Calculations on Sr2Pt2Si3Ge3 (C2) with HSEsol yield an electronic density of states near the Fermi level (within about 0.4 eV) of 0.254 states/eV per atom and a mixing energy relative to SrPtGe₃ and SrPtSi₃ in the I4mm structure of 3.031 meV atom⁻¹. Calculations on Ni2 Sc1 Si2 (I4/mmm, #139) (on the lattice of EuNi2Si2) with HSE12s yield an electronic density of states near the Fermi level (within about 0.4 eV) of 0.457 states/eV per atom. With DFT-r2SCAN, we obtain for Ge1 Hf1 Ti1 (Ima2, #46) an electronic density of states near the Fermi level (within about 0.4 eV) of 0.489 states/eV per atom, a max. Γ phonon freq. (computed cell) of 293.6 cm⁻¹ and a mixing energy relative to Hf₂Ge and Ti₂Ge in the I4/mcm structure of 26.73 meV atom⁻¹. With DFT (LDA), we obtain for Sn2 Ta1 (I4/mcm, #140) an electronic density of states near the Fermi level (within about 0.4 eV) of 0.581 states/eV per atom.